A C atom (in C4H12HfO4; bonded to 3 H and O; C-O 1.39 Å; one of 3 alike) of reacted Hf(OMe)4 (turned into C4H12FHfO4 (with F from the slab, on Si)) on β-Si3N4(0001) with 6.0 F and 6.0 NH per nm² (coverage 0.67 per nm²) was studied in r²SCAN on r²SCAN+rVV10 geometries (remark: other products may be lower), where its ground-state QTAIM charge of C equals 0.60 e, its QTAIM charge of C in the presence of the core hole, including the hole's charge equals -0.50 e, its screening electrons gained by the adsorbate with the core hole (Bader count, which overstates charge transfer) equals 0.09 and its max–min spread in initial-state C 1s chemical shifts among like atoms equals 0.27 eV. H⁻ formation from gaseous ZnHF by electron-induced ion-pair dissociation, leaving ZnF⁺ was studied in PBE0-D3(BJ)//ωB97X-D3(BJ) (remark: not checked against measurements), where its reaction threshold energy from thermochemistry at 0 K equals 12.23 eV. An H atom (of a hydroxyl; nearest O at 0.971 and 1.96 Å; its O has In at 2.20 Å (which has 5 O), In at 2.22 Å (6 O), In at 2.25 Å (5 O)) at interstitial H (charge -1; as a hydroxyl; nearest metals In at 2.4 Å, In at 2.5 Å, In at 2.5 Å, In at 2.6 Å and In at 3.1 Å) in a-In–Ga–Zn–O with cation ratio In:Ga:Zn = 10:1:1 was studied in LAK on r²SCAN geometries (remark: such values missed their lab check, which had only other elements; a learned potential made the glass; it may ionize in a larger cell; metals trap two of the electrons, and in HSE06 such forms are almost never as stable as charge +1; includes a lasting rearrangement of the glass), where its ²H NMR quadrupolar coupling parameter C_Q equals 0.276 MHz and its EFG asymmetry parameter η equals 0.04. The etch step (*O)2(*SiF)SiF + HF(g) → (*O)2SiF2 + *SiHF (HF breaking the Si-Si dimer bond; O inserted in two of its back bonds) on F-Si(100) surface (2×1, 1 F on each dimer atom) (in-plane cell area of 1.18 nm²) was studied in RPBE//r²SCAN+rVV10 (remark: r2SCAN+rVV10 missed its lab check on barriers), where its barrier height ΔE‡ above the adsorbed pre-reaction complex equals 1.61 eV, its transition-state energy minus the sum of the isolated reactant energies equals 1.67 eV, its E_a,rev equals 3.09 eV and its effective activation energy E_a,eff (greatest rise from any state to any later state) equals 1.67 eV. the electrochemical reduction of [PtCl₃(OH)₂(H₂O)]⁻(aq) to [PtCl₃(H₂O)]⁻(aq) + 2 H₂O by 2 e⁻ and 2 H⁺ was studied in r²SCAN-D4/SMD//B3LYP-D4 with no outer waters (remark: the same calculation in ωB97M-V/SMD missed its lab check; the method's mean absolute error on like measurements is 0.26 V; a species may have a lower form), where its standard reduction potential vs. SHE equals 0.93 V. The removal of one surface atom as NF3(g) on initially bare TiN(100), after replacing 8.4 N per nm² by 3 F each (cell area 0.71 nm²) was studied in RPBE//r²SCAN+rVV10 (remark: not checked against measurements; a rebuilt layer, which a real surface needn't reach; an upper bound), where its energy of removal at the most favourable site found, using surface ligands where any are needed equals 14.93 eV. Within HSE06-D3//r²SCAN+rVV10, TiF4 adsorbed on amorphous Al2O3 with 7.2 OH per nm² (coverage 0.90 per nm², intact) (remark: not checked against measurements; partly dissociated, with a bond stretched by over 18%; one small patch, and a learned potential made the glass; the surface is metastable, as it has a lower form; a bond of the surface opens) is found to have an E_ads (negative for stable adsorption) of -1.71 eV. Within r²SCAN+rVV10, a surface Si atom (bonded to 3 O, and to O of the adsorbate; 1.5 Å below the adsorbate-free surface's top heavy atom) beside reacted Si(OEt)4 (split into C6H15O3Si (on O) and C2H5O (on Si)) on dried amorphous SiO₂ substrate with exposed, strained silicon sites and 1.4 × 10¹⁴ free OH groups per cm² (coverage 0.69 × 10¹⁴ cm⁻²) (remark: one small patch, and a learned potential made the glass; the surface is metastable, as it has a lower form; other products may be lower) is found to have a minimum bond distance r_min(Si–O) of 1.64 Å, a distance from Si to its farthest bonded O neighbor of 1.67 Å and a r(Si_surf–O_ads) of 1.62 Å. Within optB88-vdW//r²SCAN+rVV10, an inhibitor layer of (dimethylamino)trimethylsilane (bound by SiMe3(NMe2) + F* → C2H6N* + SiC3H9F) on amorphous HfO2 with 6.7 F per nm² (1.19 nm² cell) (remark: r2SCAN+rVV10 missed its lab check on layers' densities and losses; another form might fill its gaps; one patch of a glass that a learned potential made; the slab has a lower form; this layer may not form) is found to have a ΔE_rxn per added molecule, 1.7 → 2.5 nm⁻² of -0.08 eV and a ΔE_rxn per added molecule, 2.5 → 3.3 nm⁻² of 0.40 eV. Within HSE06 (relaxed in HSE06), Cl on O's site in amorphous InGaZnO4 (at an O site originally bonded to Ga at 1.93 Å, Zn at 1.95 Å, Ga at 1.97 Å) (remark: a learned potential made the glass; not checked against measurements; one site in one model) is found to have a reaction energy E_r for occupying the vacant O site from ½Cl₂ (charge state going from 0 to +1, electron chemical potential at the CBM, negative if downhill) of -2.50 eV and a reaction energy E_r for occupying the vacant O site from ½Cl₂ (charge state going from +2 to +1, electron chemical potential at the CBM, negative if downhill) of -1.42 eV. Within r²SCAN+rVV10 with PBEsol's Born charges and ε∞, perovskite-phase SrTiO₃ with Ba occupying 1 of the Sr sites in 4 formula units ((110) film at +2% biaxial strain, space group Pm, pseudocubic axes a ≤ b, single domain at 0 K and fixed strain) (remark: this method missed its lab check; for one orientation of the dopants; the cell is polar, so this may be a frozen ferroelectric's response; omits the quantum motion that keeps real SrTiO3 non-polar) is found to have a lowest principal static dielectric constant of 39.8, an intermediate principal value of the static permittivity tensor of 95.9 and a max. principal static k-value of 115. An O atom (neighbours Ga at 1.83 Å (which has 4 O), Ga at 1.84 Å (5 O), Zn at 1.98 Å (4 O); 3.17 Å from the defect) at an O vacancy holding one H (charge +1; as H on metal; the missing O was bonded to 1 In and 2 Ga; nearest metals Ga at 1.8 Å, In at 2.1 Å, Ga at 2.8 Å, Ga at 3.2 Å and Ga at 3.2 Å) in amorphous In-Ga-Zn oxide (In:Ga:Zn = 1:3:2) was studied in LAK on r²SCAN geometries (remark: such values missed their lab check; a learned potential made the glass; the sign means little, as η is near 1), where its ¹⁷O quadrupole coupling C_Q (eQV_zz/h) equals -3.66 MHz and its EFG asymmetry parameter η equals 0.98. Within rev-vdW-DF2, cyclo[CCHCHCHCH] adsorbed on Al/Co-terminated CoAl(110) is found to have a Bader charge on the adsorbate (net) of -1.17 e, a work-function difference between the surface with and without the adsorbate, one adsorbate per 0.91 nm² of -0.37 eV and a largest harmonic frequency of the adsorbed species of 3114 cm-1. Within scalar-relativistic r²SCAN, a neutral Ge atom interacting with a neutral Xe atom in vacuum (lowest state identified, spin-unrestricted SCF) is found to have an expectation value of S² at a separation of 2.2 Å of 2.01, an expectation value of S² at a separation of 2.4 Å of 2.01, an expectation value of S² at a separation of 2.6 Å of 2.01, an expectation value of S² at a separation of 2.8 Å of 2.01 and an expectation value of S² at a separation of 3 Å of 2.01. Te-doped Ge (Fd-3m, 3.12 at.% substitutional Te, 1.4×10²¹ cm⁻³) (neutral dopants on a regular lattice, r2SCAN cell of the dopant-free crystal, SOC off, L valley used for the CBM) was studied in TASK on r²SCAN geometries (remark: not checked against measurements), where its rms electron–defect scattering matrix element of the dopant multiplied by supercell volume Ω, for q = 1.11 Å⁻¹ at 0.03 eV from the conduction band edge equals 84 eV Å³. CH₂OH(a) → HCHO(a) + H(a) on the Ru(10-15) facet was studied in optB88-vdW//rev-vdW-DF2 (remark: not checked against measurements), where its reaction energy with each species adsorbed separately equals -0.48 eV. Within DFT-PBEsol, the (530) surface of MoSi2 (C11b structure, unreconstructed, vicinal to (110)) (remark: not checked against measurements) is found to have a surface energy of 2.65 J m⁻². the reaction Ta((CH3)3CN)* → Ta(CH3C(CH2)(CH3)N)* + H* on N-terminated ε-TaN(10-11) was studied in r²SCAN+rVV10//rev-vdW-DF2 (remark: this method puts whole depositions too far uphill), where its reaction energy with each species adsorbed separately equals -1.06 eV. A vacancy of B next to a vacancy of N in h-BN (space group P63/mmc) (at the measured lattice, charge 0) was studied in DFT-r2SCAN (remark: such values missed their lab check, which had only other elements), where its initial-state B 1s ΔBE referenced to the defect-free host (1 atom, distance to defect center 1.8 Å, algebraic minimum over 2 nonequivalent sites at that distance) equals 0.17 eV, its B 1s BE shift vs. defect-free bulk in the initial-state approximation (single atom 1.8 Å from the defect centre, higher-valued of 2 environments at this distance) equals 0.26 eV, its initial-state B 1s ΔBE referenced to the defect-free host (1 atom, distance to defect center 2.3 Å, algebraic minimum over 2 nonequivalent sites at that distance) equals 1.08 eV, its B 1s BE shift vs. defect-free bulk in the initial-state approximation (single atom 2.3 Å from the defect centre, higher-valued of 2 environments at this distance) equals 1.16 eV, its initial-state E_B(defective) − E_B(pristine) for B 1s, averaged over 2 atoms 3.2 Å from the defect center equals -0.23 eV and its initial-state E_B(defective) − E_B(pristine) for B 1s, averaged over 2 atoms 3.4 Å from the defect center equals -0.07 eV. The reaction 1/2 F2(g) → F(surface) on F adsorbed on clean AlN(10-10), coverage 2.2 nm⁻² (cell area 0.93 nm²) was studied in HSE06//r²SCAN+rVV10 (remark: not checked against measurements), where its mean ΔE_rxn from zero up to this coverage equals -3.86 eV. Within r²SCAN+rVV10//rev-vdW-DF2, the reaction CHNH* → CNH* + H* on Ni/Si-terminated NiSi(010) (axes b < a < c) (remark: not checked against measurements) is found to have a reaction energy with each species adsorbed separately of 0.53 eV. Within DFT-HSE06, an N dangling bond (backed by two Si) with added H near the interface of SiO2 on Si3N4 (model 2) (1.2 Å into the amorphous Si3N4 from interface 2) (remark: one site in one model) is found to have a total spin magnetisation in charge state +1 of 1 μ_B and a largest Hirshfeld atomic magnetic moment, on Si, in charge state +1 of 0.62 μ_B. Substitutional Al on the C site in 4H-carborundum (most favourable atomic arrangement for each defect charge) was studied in DFT-r2SCAN (remark: the same atoms are lower as another defect; not checked against measurements), where its relaxation volume in charge state -1 with the Fermi level at the valence band maximum equals 20.1 Å³, its ΔV_rel (q = -1, E_F = E_C) equals 19.7 Å³, its biaxial strain coefficient of the formation energy ((001) plane, tensile strain positive) in charge state -1, Fermi energy at the valence-band maximum equals -473 meV/% and its strain derivative of the defect formation energy under uniaxial tension along [100], charge state -1, Fermi level at the VBM equals -189 meV/%. The reaction OH* + H* → H2O(g) (recombinative desorption) at two neighbouring top atoms (Ga-OH and Ga-H) on H-passivated GaN(0001), except at the reaction site (3/4 ML H, 1.05 nm² supercell) was studied in rev-vdW-DF2//r²SCAN+rVV10 (remark: r2SCAN+rVV10 missed its lab check on barriers), where its activation energy E_a equals 1.44 eV, its ΔE‡_rev (adsorbed products) equals 0.06 eV and its energetic span δE, max(E_j − E_i) with state j after state i, desorption included equals 2.59 eV.